Calculated properties

Formula & Symmetry & System & Theory & Result \\
\hline
RbKBr6 & P2/m & - & r²SCAN with independent particles and HSE06's gap & high-frequency dielectric constant ε_∞ in the independent-particle approximation 3.89; V-number 9.0; spread in the absorption edge across light polarizations 0.59 eV; optical absorption coefficient α at 589 nm 0.00 per μm \\
Sc2C3N6 & C2/m & gap: own, wavelength: 589, thickness: 500 & r²SCAN with independent particles and r²SCAN's gap & high-frequency dielectric constant ε_∞ in the independent-particle approximation 4.67 \\
Hg8Sb3O4F15 & P1 & - & r²SCAN with independent particles and HSE06's gap & high-frequency dielectric constant ε_∞ in the independent-particle approximation 3.29; spread in the absorption edge across light polarizations 0.27 eV; theoretical maximum solar cell efficiency for a film 500 nm thick 1.9 %; optical absorption coefficient α at 589 nm 0.00 per μm \\
Sn3F8 & C2/m & - & r²SCAN with independent particles and HSE06's gap & high-frequency dielectric constant ε_∞ in the independent-particle approximation 2.79; V-number 28.6; spread in the absorption edge across light polarizations 0.09 eV; theoretical maximum solar cell efficiency for a film 500 nm thick 0.0 %; optical absorption coefficient α at 589 nm 0.00 per μm \\
rubidium gold bromide Rb4Au3Br & Im-3m & - & r²SCAN+rVV10 with independent particles and r²SCAN+rVV10's gap & high-frequency dielectric constant ε_∞ in the independent-particle approximation 5.56; spread in the absorption edge across light polarizations 0.00 eV \\
cadmium zirconium nitride CdZrN2 & P3m1 & - & r²SCAN+D4 with independent particles and r²SCAN+D4's gap & high-frequency dielectric constant ε_∞ in the independent-particle approximation 8.48; spread in the absorption edge across light polarizations 0.59 eV \\
sodium aluminum oxide NaAlO2 & Fd-3m & gap: own, wavelength: 800, thickness: 500 & r²SCAN with independent particles and r²SCAN's gap & high-frequency dielectric constant ε_∞ in the independent-particle approximation 2.48 \\
HgTe2O5 & Pbcn & - & r²SCAN with independent particles and HSE06's gap & high-frequency dielectric constant ε_∞ in the independent-particle approximation 4.29; V-number 18.9; spread in the absorption edge across light polarizations 0.08 eV; theoretical maximum solar cell efficiency for a film 500 nm thick 0.9 %; optical absorption coefficient α at 589 nm 0.00 per μm \\